DFT results

With GGA-PBEsol, we obtain for Sn2Cu (Fm-3m) an electron-phonon coupling parameter of 0.460 and an electron mean free path at 300 K of 11.96 nm.
Calculations on AlGaLa (Amm2) with GGA-PBEsol yield an electron-phonon coupling parameter of 0.496 and an electron mean free path at 300 K of 4.471 nm.
With r²SCAN, we obtain for Ir7Cu (Fm-3m) (on the lattice of Pt7Cu) an electron-phonon coupling parameter of 0.830 and an electron mean free path at 300 K of 2.770 nm.
With r²SCAN, we obtain for ZrIr2Zn (Fm-3m) (remark: doubtful) an electron-phonon coupling parameter of 0.041 and an electron mean free path at 300 K of 67.91 nm.
Calculations on MoWTiSi6 (Fmm2) with r²SCAN yield an electron-phonon coupling parameter of 0.282 and an electron mean free path at 300 K of 9.560 nm.
With r²SCAN, we obtain for Al4TaTi (Amm2) an electron-phonon coupling parameter of 0.301 and an electron mean free path at 300 K of 9.707 nm.
With r²SCAN, we obtain for Nb2WC3 (Cm) an electron-phonon coupling parameter of 1.016 and an electron mean free path at 300 K of 2.036 nm.
With r²SCAN, we obtain for PtMo2B2 (Immm) an electron-phonon coupling parameter of 0.510 and an electron mean free path at 300 K of 4.138 nm.
With r²SCAN, we obtain for SnMoNb6 (Pm-3) an electron-phonon coupling parameter of 0.461 and an electron mean free path at 300 K of 3.334 nm.
Calculations on AgAuZrMg (F-43m) with r²SCAN yield an electron-phonon coupling parameter of 0.367 and an electron mean free path at 300 K of 6.890 nm.
Calculations on NbZrBa2O6 (Fm-3m) with r²SCAN yield an electron-phonon coupling parameter of 0.190 and an electron mean free path at 300 K of 13.70 nm.
With r²SCAN, we obtain for W2Nb (Cmmm) an electron-phonon coupling parameter of 0.202 and an electron mean free path at 300 K of 22.19 nm.